Computed values

Fr2Pu2O7 (C2/m) by r²SCAN → me*[010] 3.4 m_0, electron effective mass me* along the a direction 37 m_0
CaZrSb2 (R3m) by r2SCAN+rVV10 → absorption cross section per particle volume (C_abs/V) for a small sphere immersed in water, 400 to 700 nm 13 μm²/μm³, absorption cross section per particle volume (C_abs/V) for a small sphere immersed in water, 700 to 1350 nm 7.9 μm²/μm³
Pt4InP (P4/mmm) by r²SCAN → DOS at the Fermi level (SOC included) 0.30 per eV per atom
Th3Ir2Ge4 (C2/m) by r²SCAN → imaginary part of the interband dielectric function at 0.5 eV 45, imaginary part of the interband dielectric function at 0.75 eV 43, imaginary part of the interband dielectric function at 1 eV 36, imaginary part of the interband dielectric function at 1.25 eV 23, imaginary part of the interband dielectric function at 1.5 eV 20, imaginary part of the interband dielectric function at 2 eV 17
K3Ce2YS6 (C2/m) by r2SCAN+rVV10 → site-projected magnetic moment of Ce 0.99 Bohr magnetons
NaTmGe2O6 (C2/c) by r²SCAN (remark: 4f levels left out) → formation energy relative to the convex hull 4 meV atom⁻¹, D_calc 5.43 g cm⁻³
K3NaTl2Br6 (C2/m) by r2SCAN+rVV10 → mean energy of the filled bromine 4p states measured from the valence band edge -1.42 eV
NbCo3B2 (P6/mmm) by r²SCAN → reflectance at 450 nm 53 %, reflectance at 550 nm 59 %, reflectance at 633 nm 61 %, reflectance at 650 nm 61 %